1. CdCuAgSc [F-43m], at the lattice parameters of ScAgCuIn: PBEsol density of states within about 0.2 eV of the Fermi energy 0.622 states/eV per atom, mean Fermi velocity ⟨vF⟩ 5.112 10⁵ m/s
2. Y3Mg2Al [P4/mmm]: HSE06 density of states within about 0.2 eV of the Fermi energy 0.685 states/eV per atom
3. Ag5Sn [R32], +1.2% biaxial strain in the (10-10) plane: r2SCAN density of states within about 0.2 eV of the Fermi energy 0.266 states/eV per atom, strain energy 1.849 meV atom⁻¹, average in-plane stress (σxx + σyy)/2 (tensile > 0) 1.419 GPa
4. η-Sn4Au [Ccce], [001] axis strained uniaxially by -1.6%: MS0 density of states within about 0.2 eV of the Fermi energy 0.430 states/eV per atom
5. InZnTiHf [P4mm]: PBEsol density of states within about 0.2 eV of the Fermi energy 0.922 states/eV per atom, mean Fermi velocity ⟨vF⟩ 2.737 10⁵ m/s, Hill shear modulus 53.05 GPa, E_VRH 137.6 GPa, c11 164.5 GPa, c12 85.53 GPa
6. MoVP2 [Pmc21]: r2SCAN+SOC density of states within about 0.2 eV of the Fermi energy 0.590 states/eV per atom
7. Heusler MnCo2Sb [Fm-3m]: r2SCAN density of states within about 0.2 eV of the Fermi energy 0.195 states/eV per atom, mean Fermi velocity ⟨vF⟩ 8.205 10⁵ m/s, spin polarisation near the Fermi level 99.78 %, maximum local spin moment 3.667 Bohr magnetons
8. Ru2TaSi [P4/mmm], at the lattice parameters of WRu2Si: HSE06 density of states within about 0.2 eV of the Fermi energy 0.544 states/eV per atom, mean Fermi velocity ⟨vF⟩ 5.768 10⁵ m/s
9. Al2PbMn [I4/mmm]: LDA density of states within about 0.2 eV of the Fermi energy 0.484 states/eV per atom, mean Fermi velocity ⟨vF⟩ 6.558 10⁵ m/s, spin polarisation near the Fermi level -2.05 %, maximum local spin moment 3.365 Bohr magnetons
10. SnPd2Ag2Sb [P4mm]: HSE06 density of states within about 0.2 eV of the Fermi energy 0.340 states/eV per atom
11. RuHf2N [Immm]: PBEsol density of states within about 0.2 eV of the Fermi energy 0.798 states/eV per atom, mean Fermi velocity ⟨vF⟩ 2.873 10⁵ m/s, Hill shear modulus 80.71 GPa, E_VRH 210.2 GPa, polycrystalline Poisson's ratio ν (Hill average) 0.302, speed of sound (longitudinal, polycrystalline) 4.705 km/s
12. niobium-germanium (Nb3Ge) [Pm-3m]: LDA density of states within about 0.2 eV of the Fermi energy 1.079 states/eV per atom, mean Fermi velocity ⟨vF⟩ 3.492 10⁵ m/s